With mBEEF, we obtain for B₅N₃As₂ in No. 44 a volume of 8.6 Å³/atom.